Q: What does PBEsol give for the band of the rock of CH3 bonded to N (mixed with the antisymmetric N-C stretch of CH3 bonded to N; the 2nd highest in wavenumber of 4 such; 2 modes per cell) at the reacting site before the step O-H* + O-SiMe2(NMe2)* → (O)2SiMe2* + HNMe2 (earlier: SiMe2(NMe2)2 binds at O-H and loses NMe2 as HNMe2) on a-SiO$_{2}$ (4.1 OH/nm²) (1.5 nm² cell) (remark: not checked against measurements; one small patch, and a learned potential made the glass)?
A: The infrared intensity (per cell, field normal to the surface) is 49 km/mol.

Task: estimate the PBEsol on HSE06 geometries result for the Be-Al pair (BeGa–AlGa) in monoclinic gallium(III) oxide (charge 0, spin 1/2, on the Ga site with 4 O at a mean 1.84 Å and the Ga site with 6 O at a mean 2.00 Å, about C1 symmetry, nucleus: O with 1 Be at 1.60 Å and 2 Ga at 1.83 to 1.94 Å, 2.7 Å from the atom with the most spin, the higher in isotropic coupling's size of 2 such).
Answer: isotropic ¹⁷O hyperfine coupling a -3.93 MHz, axial ¹⁷O hyperfine coupling b (A∥ = a + 2b) -11.7 MHz, quadrupole coupling eQVzz/h of ¹⁷O 4.49 MHz and net spin on the atom (in its Voronoi cell) 0.074 electrons

Task: estimate the HSE06 ΔSCF on r2SCAN+rVV10 geometries result for a surface Hf atom (bonded to 6 O, and to N of the adsorbate; 1.9 Å below the adsorbate-free surface's top heavy atom) beside intact adsorbed Hf(NEtMe)4 on hydroxylated (-111) facet of m-HfO$_{2}$ bearing 2.3 terminal and 2.3 bridging OH groups plus 2.3 adsorbed H$_{2}$O per nm² (coverage 0.76 per nm²) (remark: its lab check passed, but had no case like this; at best metastable, as a reacted form is lower; a bond of the surface opens; less sure for a transition metal in a compound).
Answer: core-level Hf 4f7/2 binding-energy shift (relative to the substrate's own line) 0.15 eV

Q: What does r2SCAN+rVV10 give for an AbA CaC AbA BcB AbA BcB-stacked 6-layer MoS$_{2}$ (sites lettered from the bottom, anions in capitals) (remark: not checked against measurements)?
A: The valence band maximum relative to the vacuum above (at Γ) is -5.540 eV, the share of the valence band maximum on layer 1 from the bottom is 1 %, the share of the valence band maximum on layer 2 from the bottom is 7 %, the share of the valence band maximum on layer 3 from the bottom is 25 %, the share of the valence band maximum on layer 4 from the bottom is 39 % and the share of the valence band maximum on layer 5 from the bottom is 23 %.

Q: What does r2SCAN+rVV10 give for antipolar orthorhombic (Pbca) ZrO$_{2}$ co-doped with 12.5 cat.% La and 6.25 cat.% W (stress-free, one quasi-random Zr26La4W2O64 cell)?
A: The mean Bader charge of La is 2.16 e, the mean Bader charge of Zr is 2.68 e, the mean Bader charge of W is 3.11 e and the mean Bader charge of O is -1.32 e.

Q: What does RPBE on rescaled rev-vdW-DF2 geometries give for interstitial N in the subsurface of Al-terminated Al$_{3}$Ti(110) (the most weakly bound atom of an adsorbed layer of 10.0 N atoms/nm² (7 per cell), with the others left on the surface, most stable site up to 2.15 Å deep) (remark: the same calculation in rev-vdW-DF2 missed its lab check on pure metals; the layer reconstructs the surface, and other reconstructions may be lower; a whole plane shifted sideways, so it may depend on the slab's size; metastable, as a structure with a displaced host atom lies lower; reference state: metastable, as a structure with a displaced host atom lies over 1 eV lower)?
A: The energy relative to N on the surface is -0.77 eV.

Task: estimate the rev-vdW-DF2 result for the elementary step SiH$_{2}$I$_{2}$* → SiH$_{2}$I* + I* on NiSi(111) (Ni/Si termination, PF$_{3}$ precoverage 2.6 nm⁻²) (1.16 nm² cell) (remark: this method missed its lab check on clean surfaces' barriers; the layer rearranges into a higher form than its reference, and a lower one may exist).
Answer: reverse activation barrier from the separately adsorbed products 2.07 eV

Q: What does optB88-vdW//rev-vdW-DF2 give for adsorbed SiH$_{3}$SiH$_{2}$SiH$_{2}$ on the Ni-terminated δ-phase Ni$_{2}$Si(100) slab (lattice parameters b < a < c) with a preadsorbed Cl coverage of 5.7 nm⁻² (1.05 nm² cell) (remark: the same calculation in rev-vdW-DF2 missed its lab check on clean surfaces; an adsorbate has partly split)?
A: The formation energy (against SiH4(g) and H2(g)) is -1.52 eV and the change in adsorption energy from the clean surface (positive if weaker) is 1.77 eV.

Q: What does r2SCAN+rVV10 give for a B atom (in B2H5; bonded to 3 H and B, and to 3 W of the surface) of the adsorbed product of the step B2H6 → H* + B2H5* (B2H6 dissociates at its B-H bond) on bare W(110) (coverage 0.88 per nm²) (remark: the product may have lower forms)?
A: The shortest bond length B-H is 1.29 Å, the longest bond length B-H is 1.38 Å, the bond length B-B is 1.80 Å, the shortest bond length B-W (to the surface) is 2.27 Å, the longest bond length B-W (to the surface) is 2.48 Å and the height above the adsorbate-free surface's top heavy atom is 1.7 Å.

Q: What does HSE06 give for Ir at a substitutional site (IrGe) in diamond-cubic germanium (charge -1) (remark: rough, as its electronic state depends on the k-points)?
A: The distance from Ir to Ge (the 4 nearest Ge) is 2.36 Å.

Q: What does HSE06 on r2SCAN geometries give for O_i at the Ga core of the vacancy-type Frank partial in gallium arsenide in F-43m, No. 216 (Burgers vector 1/3⟨111⟩, line along ⟨110⟩, fault plane (111), lowest core structure found, one defect per 16.0 Å of line) (remark: the same calculation in r2SCAN missed its lab check in Si)?
A: The binding energy to the dislocation (positive if they attract, Fermi level 0.1 eV above the valence band) is 1.40 eV and the binding energy to the dislocation (positive if they attract, Fermi level 1.22 eV above the valence band) is 1.98 eV.

Task: estimate the LAK on r2SCAN geometries result for an In atom (bonded to 5 O; 2.98 Å from the defect) at interstitial H (charge -1; as a hydroxyl; nearest metals In at 2.6 Å, In at 2.7 Å, Ga at 2.7 Å, In at 2.8 Å and In at 3.0 Å) in amorphous In-Ga-Zn-O (In:Ga:Zn = 2:1:2) (remark: such values missed their lab check, which had only other elements; a learned potential made the glass; it may ionize in a larger cell; metals trap two of the electrons, and in HSE06 such forms are almost never as stable as charge +1; includes a lasting rearrangement of the glass).
Answer: quadrupole coupling C_Q of ¹¹⁵In -164 MHz

Task: estimate the CCSD(T)//ωB97X-D3(BJ) result for gas-phase Hf(i-Pr)Cl$_{3}$ → HfCl$_{3}$ + i-Pr (remark: not checked against measurements).
Answer: bond dissociation energy at 0 K 3.05 eV

Q: What does r2SCAN+rVV10 + harmonic transition-state theory on rescaled rev-vdW-DF2 geometries and vibrations give for F diffusion away from the bulk at the Si-terminated ZrSi$_{2}$(021) surface (axes c < a < b, the most weakly bound atom of an adsorbed layer of 9.8 F atoms/nm² (6 per cell), with the others left on the surface, from its most stable site up to 2.58 Å deep to that on the surface) (remark: not checked against measurements; metastable, as a structure with a displaced host atom lies lower; a whole plane shifted sideways, so it may depend on the slab's size; a lower minimum on the inner side makes the barrier from there higher; the saddle leads to a state with another adatom moved)?
A: The log10 of the rate constant in s⁻¹ (200 °C) is -2.8, the log10 of the rate constant in s⁻¹ (300 °C) is -0.1 and the log10 of the rate constant in s⁻¹ (400 °C) is 1.8.

Task: estimate the HSE06 result for a Mg atom occupying a B lattice site (MgB) in c-boron nitride (charge +1, spin 1, about C3v symmetry, nucleus: B with 4 N at 1.53 to 1.57 Å, 1.53 Å from the atom with the most spin, mean of 6 alike) (remark: probably depends on the cell's size; in a test radical the isotropic part was over 25% off the all-electron value).
Answer: principal ¹¹B hyperfine value (smallest in size) -5.61 MHz, principal ¹¹B hyperfine value (middle in size) -7.30 MHz, principal ¹¹B hyperfine value (largest in size) -8.42 MHz and core-polarization part of the isotropic ¹¹B hyperfine coupling 0.14 MHz

Q: What does rev-vdW-DF2 give for an ordered monolayer of the alcohol C8H18O (R-OH → RO* + H*, R = octyl, H* on a surface anion) on wurtzite ZnO, clean (10-10) surface (2.98 molecules per nm², 1 per cell) (remark: this kind of calculation missed its lab check; such changes were mostly too negative)?
A: The change in work function on coating (the step in the vacuum level, with no band bending) is -0.75 eV.